Sr2NiFeO6 in #225 was studied in hybrid DFT (HSE06), where its HSE06 band gap equals 0.00 eV.
Within r2SCAN+rVV10, LiFeTiO4 in Imma is found to have a site magnetic moment (max.) of 3.86 Bohr magnetons, a μ0M of 0.00 T and an energy of the lowest non-ferromagnetic order relative to the ferromagnetic state of -45 meV per magnetic atom. As measured, LiFeTiO4 (spinel, Fd-3m) has a saturation moment per atom of 0.011 μB (not the sample quenched from 1000 C).